- MgMn(SeO$_{4}$)$_{2}$ in #119: r2SCAN+U average volume per atom 12 Å3/atom
- La$_{2}$Rh$_{2}$Zn intermetallic in #71: r²SCAN lanthanum 5d occupation number per atom 2.2, centroid of the occupied La 5d PDOS (E$_{F}$ = 0) -2.33 eV, lanthanum 4f occupation number per atom 0.2, centroid of the occupied La 4f PDOS (E$_{F}$ = 0) -1.93 eV, rhodium 4d occupation number per atom 8.4, centroid of the occupied Rh 4d PDOS (E$_{F}$ = 0) -2.36 eV
- Mg$_{7}$Sn$_{5}$ intermetallic in #12: r²SCAN plasma energy ħω_p 4.82 eV, RMS Fermi velocity 9.12 ×10⁵ m/s, ρλ 23.7 ×10⁻¹⁶ Ω m², lowest Drude plasma frequency 1.54 eV, maximum plasma frequency 7.97 eV, resistivity–mean free path product along the best axis 9.71 ×10⁻¹⁶ Ω m²
- lithium calcium iron nitride LiCa$_{2}$FeN$_{2}$ in #136: r²SCAN electron effective mass for density of states calculations 3.0 m₀, N$_{C}$ (300 K) 1.3e+20 cm⁻³, energy separation to the next conduction band of the same spin 0.00 eV, effective mass of a hole (m*$_{h}$) 8.2 m₀, density of states effective mass of holes 16 m₀, effective density of states for holes at T = 300 K 1.7e+21 cm⁻³